* Al8C32NTi24 in Cm, #8, spin polarisation off: r2SCAN meta-GGA energy of formation -0.6 eV per atom
* calcium indate in Fd-3m, #227: r2SCAN meta-GGA energy of formation -2.3 eV per atom
* As3GeK5 in Pnma, #62: r2SCAN meta-GGA energy of formation -0.6 eV per atom
* La4PS3 in I4/mmm, #139: r²SCAN+rVV10 energy of formation -2.3 eV per atom
* HoNaTe2 in R-3m, #166: r²SCAN+rVV10 energy of formation -1.6 eV per atom
* BiInO2 in Pnma, #62: r²SCAN+rVV10 energy of formation -1.4 eV per atom
* PdPtTe3 in R-3m, #166: r²SCAN+rVV10 energy of formation -0.4 eV per atom
* Cu7InP16 in P1, #1: r2SCAN meta-GGA energy of formation -0.1 eV per atom
* GeS5Sc6 in C2/m, #12: r2SCAN meta-GGA energy of formation -1.9 eV per atom
* HgSbAs in R3m: r²SCAN+rVV10 energy of formation 0.1 eV per atom
* Cr7Ho8O32P in I222, #23: r²SCAN+U energy of formation -2.9 eV per atom
* VIr3 in Pm-3m: GGA-PBEsol energy of formation -0.5 eV per atom
* As16CuMg7Zn16 in C2/m, #12: B3LYP energy of formation -0.4 eV per atom
* AlCuMg2S4 in I-42m, #121: HSE06 hybrid DFT energy of formation -1.3 eV per atom
* CuSnZr in Pnma, #62: r²SCAN+rVV10 energy of formation -0.5 eV per atom
* Ge2Mn5Si in Cmcm, #63: r2SCAN meta-GGA energy of formation -0.3 eV per atom
* Al28C21F in R3, no spin: r2SCAN meta-GGA energy of formation -0.2 eV per atom
* LiNdO6Sn2 in Pmc21, #26: r2SCAN meta-GGA energy of formation -2.4 eV per atom
* Ag2CaZn9 in I41/amd, #141: r2SCAN meta-GGA energy of formation -0.2 eV per atom
* Bi2O4Pd in P4/ncc, #130: r2SCAN meta-GGA energy of formation -1.1 eV per atom
* Ga16MoSi15O48 in P312: r2SCAN meta-GGA energy of formation -2.4 eV per atom
* antiperovskite Ca3BiN in Pm-3m: r²SCAN+rVV10 energy of formation -1.3 eV per atom
* Bi2OS2 in P4/nmm: rev-vdW-DF2 energy of formation -0.8 eV per atom
* TaRu in P4/mmm: r2SCAN meta-GGA energy of formation -0.4 eV per atom